Simulation summary

crystal  space group  system  functional  remark  conduction-band effective mass [m₀]
C7H10NO5P  P-1  at 2 GPa  rVV10  doubtful  2.61